Calculated properties

formula	symmetry	case	method	remark	result
2H-aluminum nitride	-	complex formed by a vacancy on the aluminum sublattice and a zirconium atom occupying an aluminum lattice site, charge +1, spin 3/2, about Cs symmetry, nucleus: N with 3 Al at 1.89 to 1.94 Å and 1 Zr at 2.93 Å, 3.55 Å from the atom with the most spin	PBEsol on HSE06 geometries	the ground state is unsure	¹⁴N isotropic hyperfine coupling constant 6.83 MHz; ¹⁴N anisotropic hyperfine constant b (A∥ = a + 2b) 9.91 MHz; quadrupolar coupling constant C_Q for nitrogen-14 4.06 MHz; net unpaired spin inside the atomic Voronoi polyhedron 0.670 electrons
wurtzite gallium nitride	-	complex formed by a zinc atom occupying a gallium lattice site and a cadmium atom occupying a gallium lattice site, charge 0, spin 1, about C1 symmetry, nucleus: N with 3 Ga at 1.94 to 1.95 Å and 1 Cd at 2.23 Å, 3.57 Å from the atom with the most spin	HSE06 hybrid DFT	-	¹⁴N isotropic hyperfine coupling constant 8.81 MHz; ¹⁴N anisotropic hyperfine constant b (A∥ = a + 2b) 11.8 MHz; quadrupolar coupling constant C_Q for nitrogen-14 3.28 MHz; EFG asymmetry parameter η 0.03; net unpaired spin inside the atomic Voronoi polyhedron 0.497 electrons; s contribution to the site's PAW-sphere spin magnetisation 0.013 electrons
h-BN	P63/mmc	Si on B's site, at the measured lattice, charge 0, spin 1/2, about C3v symmetry, nucleus: N with 2 B at 1.43 Å and 1 Si at 1.69 Å, 1.69 Å from the atom with the most spin, mean of 3 alike	r2SCAN on HSE06 geometries	in a test radical the isotropic part was over 25% off the all-electron value	¹⁴N isotropic hyperfine coupling constant 21.5 MHz; ¹⁴N anisotropic hyperfine constant b (A∥ = a + 2b) 3.57 MHz
beta-silicon nitride	-	complex formed by a hafnium atom occupying a silicon lattice site and a carbon atom occupying a silicon lattice site, charge -3, spin 1/2, about C1 symmetry, nucleus: N with 3 Si at 1.69 to 1.81 Å, 2.67 Å from the atom with the most spin	r2SCAN on HSE06 geometries	in a test radical the isotropic part was over 25% off the all-electron value	¹⁴N isotropic hyperfine coupling constant 14.0 MHz; ¹⁴N anisotropic hyperfine constant b (A∥ = a + 2b) 1.42 MHz
α-alumina	-	complex formed by a nitrogen atom occupying an oxygen lattice site and a gallium atom occupying an aluminum lattice site, charge +2, spin 1/2, about C1 symmetry, nucleus: N with 1 O at 1.44 Å and 3 Al at 1.96 to 2.10 Å, part of the defect and with the most spin	DD-PBE0 on HSE06 geometries	-	¹⁴N isotropic hyperfine coupling constant 34.2 MHz; ¹⁴N anisotropic hyperfine constant b (A∥ = a + 2b) 40.5 MHz; quadrupolar coupling constant C_Q for nitrogen-14 -7.76 MHz; net unpaired spin inside the atomic Voronoi polyhedron 0.753 electrons
sinoite (disilicon dinitride oxide)	-	complex formed by a phosphorus atom occupying a silicon lattice site and a carbon atom occupying a nitrogen lattice site, charge -1, spin 1/2, about C1 symmetry, nucleus: N with 2 Si at 1.68 to 1.70 Å and 1 P at 1.86 Å, 1.86 Å from the atom with the most spin	DD-PBE0 on HSE06 geometries	this charge is never the stable one	¹⁴N isotropic hyperfine coupling constant 82.6 MHz; ¹⁴N anisotropic hyperfine constant b (A∥ = a + 2b) 8.93 MHz; quadrupolar coupling constant C_Q for nitrogen-14 -2.36 MHz; net unpaired spin inside the atomic Voronoi polyhedron 0.199 electrons